DFT results

Mo3Te2S4 (P3m1, trigonal) / r2SCAN+rVV10 / molybdenum 4d density of states at the Fermi energy per eV per molybdenum atom: 0.12 / tellurium 5s density of states at the Fermi energy per eV per tellurium atom: 0.00 / tellurium 5p density of states at the Fermi energy per eV per tellurium atom: 0.18 / sulfur 3p density of states at the Fermi energy per eV per sulfur atom: 0.010